m-hafnium(IV) oxide, (Sc<sub>Hf</sub>–V<sub>O</sub>) defect complex, charge 0, spin 1/2, on the O site with 3 Hf at a mean 2.08 Å, about C1 symmetry, nucleus: O with 3 Hf at 2.04 to 2.16 Å, 3.73 Å from the atom with the most spin | r²SCAN on HSE06 geometries (remark: in a test radical the isotropic part was over 25% off the all-electron value) | Fermi contact hyperfine coupling a<sub>iso</sub> of ¹⁷O -9.21 MHz | ¹⁷O dipolar hyperfine coupling T (A∥ = a<sub>iso</sub> + 2T) -1.73 MHz